First-principles data

At the harmonic transition-state theory on RPBE//rev-vdW-DF2 level, the reaction HCOOH* → HCO* + OH* on Mo(110) precovered with 2.9 (CH3)3CN per nm² (1.75 nm² cell) shows a lg(k_rev/s⁻¹) at 300 °C, site-normalised, unit coverages of -3.0.

According to harmonic transition-state theory on r2SCAN+rVV10//rev-vdW-DF2, CH3CH2I* decomposition to CH3CHI* and H* on the (111) face of iridium carrying 3.1 acetylacetonate groups per square nanometer (1.61 nm² cell, acac: acetylacetonate) (remark: the same calculation in rev-vdW-DF2 missed its lab check on clean surfaces' barriers; the layer rearranges into a higher form than its reference, and a lower one may exist; the layer rearranges into a lower form than its reference; the layer has a lower arrangement that the search missed; the search may have missed a lower arrangement of the layer) has a lg(k_rev/s⁻¹) at 300 °C, site-normalised, unit coverages of 0.7.

At the harmonic transition-state theory on RPBE//rev-vdW-DF2 level, the reaction Rh(acac)(CO)2* + O* → Rh(CO)2* + CH3C(O)2CHC(CH3)O* on Rh(111) (acac: acetylacetonate) (remark: a ligand is bound by another atom than usual; the saddle is only one stage's, and another may be higher; DFT didn't follow the whole path) shows a lg(k_rev/s⁻¹) at 300 °C, site-normalised, unit coverages of 9.3.

At the harmonic transition-state theory on optB88-vdW//rev-vdW-DF2 level, the reaction HCOOH* → HCO* + OH* on Ru(10-15) precovered with 1.8 (EtCp) per nm² (1.69 nm² cell) (remark: the same calculation in rev-vdW-DF2 missed its lab check on clean surfaces' barriers) shows a lg(k_rev/s⁻¹) at 300 °C, site-normalised, unit coverages of 1.5.

At the harmonic transition-state theory on rev-vdW-DF2 level, acac dissociation from adsorbed Al(acac)Cl2 to AlCl2* + acac* on Al-terminated NiAl(100) (acac: acetylacetonate) (remark: this method missed its lab check on barriers; DFT didn't follow the whole path) shows a lg(k_rev/s⁻¹) at 300 °C, site-normalised, unit coverages of 9.4 and a log₁₀ of the surface reaction probability per collision from the gas phase at 300 °C of 0.0.

According to harmonic transition-state theory on optB88-vdW//rev-vdW-DF2, the reaction Cu(Me-amd)* → Cu* + Me-amd* on Al-terminated θ-CuAl2(001) (Me-amd: N,N'-dimethylacetamidinate) (remark: the same calculation in rev-vdW-DF2 missed its lab check on barriers; the surface itself rearranges; the saddle has no imaginary mode on a rigid slab) has a lg(k_rev/s⁻¹) at 300 °C, site-normalised, unit coverages of 7.8.